First-principles data

HfZrO4 (Pc), La on Zr's site next to Ti on Hf's site, polar orthorhombic phase, Hf and Zr in alternate (001) planes, charge 0, spin 1/2, about C1 symmetry, nucleus: O with 2 Zr at 2.05 to 2.18 Å and 1 Hf at 2.11 Å, 2.62 Å from the atom with the most spin
functional: DD-PBE0 on HSE06 geometries
remark: a lower, rearranged state exists; the sign means little, as η is near 1
quadrupolar coupling constant χ of oxygen-17: 1.04 MHz

cubic yttrium oxide (Ia-3), Al at the Y position, charge +2, spin 1, on the Y site with 6 O at a mean 2.28 Å, about C2 symmetry, nucleus: O with 4 Y at 2.22 to 2.38 Å, 2.74 Å from the atom with the most spin, mean of 2 alike
functional: HSE
remark: the sign means little, as η is near 1
quadrupolar coupling constant χ of oxygen-17: -1.12 MHz
quadrupolar asymmetry parameter η_Q: 0.96

corundum (alumina), Hg at the Al position, charge 0, spin 1/2, about C1 symmetry, nucleus: O with 3 Al at 1.83 to 1.96 Å and 1 Hg at 2.28 Å, 2.69 Å from the atom with the most spin
functional: r2SCAN on HSE06 geometries
quadrupolar coupling constant χ of oxygen-17: 1.69 MHz
N↑ − N↓ in the atom's Voronoi cell: 0.079 electrons

monoclinic zirconia (P21/c), Ga at the Zr position neighboring Ga at the Zr position, charge -1, spin 1/2, about C1 symmetry, nucleus: O with 1 Ga at 1.91 Å and 2 Zr at 2.10 to 2.13 Å, 2.77 Å from the atom with the most spin
functional: r2SCAN on HSE06 geometries
remark: this charge is never the stable one
quadrupolar coupling constant χ of oxygen-17: -3.29 MHz
N↑ − N↓ in the atom's Voronoi cell: 0.019 electrons

monoclinic HfO2 (P21/c), Ba on Hf's site next to Nb on Hf's site, charge 0, spin 1/2, about C1 symmetry, nucleus: O with 2 Hf at 2.00 to 2.06 Å, 1 O at 2.04 Å and 1 Ba at 2.45 Å, 2.04 Å from the atom with the most spin
functional: r2SCAN on HSE06 geometries
remark: this charge is never the stable one
quadrupolar coupling constant χ of oxygen-17: -5.86 MHz
N↑ − N↓ in the atom's Voronoi cell: 0.415 electrons